NbSiC2 in Pmn21, #31, (100)-oriented surface, film 4.8 angstroms in thickness by r2SCAN+D3(BJ)-ATM -> work function 4.33 eV
A15 Mo3Pt in Pm-3n, Si substituting for Pt, 1 in 8 by r2SCAN+SOC -> density of states within about 0.4 eV of the Fermi level 0.876 states/eV per atom
AuCu2Sn3 in P-3m1, #164 by DFT-PBEsol -> volume 19.6 Å³/atom
In7N3P3As in Cm, #8 by OFR2 -> density of states within about 0.4 eV of the Fermi level 0.049 states/eV per atom
B5P2AsSb2 in R3m, #160, Bi replacing Sb (site 2 of 2), substituted fraction x = 1/6 by DFT-PBEsol -> substitution energy 1.22 eV
HgGaAlTe4 in I-4, #82 by PBEsol0 -> calculated widest gap near the Fermi level 2.399 eV, calculated gap between filled and empty levels 2.399 eV
SrCaZr2N4 in Imma by DFT-r2SCAN (remark: doubtful: the cell and its end members may not have kept one structure) -> energy of mixing from CaZrN2 and SrZrN2 in the Imma structure 65.73 meV/atom
WMoSi2 in P4mm, (110) surface, 6.7 Å film by PET-OMat-S (machine-learned potential) -> surface energy 2.19 J/m2
L12 VRh3, Sb replacing Rh, substituted fraction x = 1/24 by DFT-r2SCAN -> lattice constant a 3.793 Å, mean distance from the doped site to its 12 nearest neighbours 2.756 Å, change in volume per atom 1.561 %
ordered Ga0.25Al0.75Sb in Pmm2, #25, neutral Ga-on-Al antisite defect (site 1 of 2), 32-atom supercell by DFT-HSE06 -> calculated widest gap near the Fermi level 1.368 eV, calculated gap between filled and empty levels 1.368 eV
FeCo3Ga2 in P4/mmm, #123, (110)-oriented surface, film 8.0 angstroms in thickness by HSE12s -> largest spin moment on one atom 3.426 μB
Y2RuAgC in P4/mmm, #123 by DFT-r2SCAN -> lattice constant a 4.989 Å, lattice constant c 3.873 Å
CsRb3Pd2Se4 in Cm, #8 by DFT-r2SCAN -> formation energy -1.05 eV/atom
Y5Rh2Sn in Fmmm, #69, neutral Y vacancy (site 2 of 3), 32-atom supercell by DFT-r2SCAN -> density of states within about 0.4 eV of the Fermi level 0.836 states/eV per atom
InAl2C in P63/mmc, #194 by r2SCAN+rVV10+SOC -> density of states within about 0.4 eV of the Fermi level 0.155 states/eV per atom
Nb2Ni7 in C2/m, #12, (001)-oriented surface, film 11.7 angstroms in thickness by DFT-r2SCAN -> mean distance to the nearest neighbour 2.399 Å, distance between the film's outermost nuclei 9.956 Å, shortest distance between two atoms 2.281 Å
monoclinic lanthanum orthotantalate, Sc replacing Ta, substituted fraction x = 1/4 by SCAN0 (remark: doubtful) -> calculated widest gap near the Fermi level 3.047 eV
CuAsTe3 in P21, S substituting for As, 1 in 8 by DFT-r2SCAN -> lattice constant a 4.152 Å, lattice constant b 7.448 Å, lattice constant c 9.808 Å, mean distance from the doped site to its 6 nearest neighbours 3.221 Å, change in volume per atom 4.022 %
Ni5Cu4 in I4/mmm, #139 by DFT-PBEsol -> lattice constant a 7.443 Å, lattice constant c 3.484 Å, density 9.425 g/cm³, mean distance to the nearest neighbour 2.463 Å, shortest distance between two atoms 2.462 Å
Sr4Al2Ge2BiAs in Pm, #6 by WC -> formation energy -0.65 eV/atom
K3PdH5 in P4/mbm by mTASK -> calculated widest gap near the Fermi level 5.216 eV, calculated gap between filled and empty levels 5.216 eV
MnNi3Ga2 in P-3m1, #164, (10-10)-oriented surface, film 7.0 angstroms in thickness by DFT-HSE06 (remark: doubtful: the cells may be in different spin or electronic states, so their differences needn't come from the stated change) -> work function 4.46 eV
CrIr5 in P-62m, #189 by DFT-PBEsol -> volume 13.6 Å³/atom
LuYO4 in Cm, (010) surface, 5.4 Å film by DFT-PBEsol -> electron affinity 1.58 eV
ScGaAl in Pnma, (010) surface, 8.1 Å film by DFT-r2SCAN -> density of states within about 0.2 eV of the Fermi level 0.575 states/eV per atom
Mg3Tl4Al2 in C2/m by BEEF-vdW (remark: doubtful: it includes the strain energy of another functional's geometry) -> formation energy 0.20 eV/atom
ZrPd2O6 in P-31m, (11-20) surface, 5.1 Å film by DFT-HSE06 -> surface energy 1.47 J/m2
Pt2NiAg in P4/mmm, #123, (110)-oriented surface, film 7.7 angstroms in thickness by optPBE-vdW -> work function 5.28 eV
Na5MoNO4 in Cmcm, S substituting for N, 1 in 4 by mBEEF (remark: doubtful: it includes the strain energy of another functional's geometry) -> substitution energy -0.08 eV
MgO in P63mc by SCAN -> calculated band gap 4.22 eV; vs experiment: MgO (Fm-3m): band gap 7.8 eV (direct)
Sr2Ag3In4Sn in P-4m2, #115, neutral Ag vacancy (5-fold site), relative to the pure elements, supercell of 30 atoms by DFT-PBEsol -> formation energy 0.78 eV
Pd6NiAu2Sn6 in P3m1, #156, Ga replacing Sn (site 4 of 6), substituted fraction x = 1/18 by DFT-HSE06 (remark: doubtful) -> substitution energy -0.37 eV